DFT results

Task: estimate the r²SCAN result for Y4HfN5 (C2/m).
Answer: shear modulus 142 GPa and E-modulus 339 GPa

Task: estimate the r2SCAN+rVV10 result for Mg4ReIn8Sn3As16 (I-4m2).
Answer: shear modulus 26 GPa and E-modulus 67 GPa

Task: estimate the r²SCAN result for Ba2SrPd (Immm).
Answer: shear modulus 9 GPa and E-modulus 21 GPa

Q: What does r²SCAN give for Ti2IrGa3 (P6_3/mmc)?
A: The shear modulus is 64 GPa and the E-modulus is 168 GPa.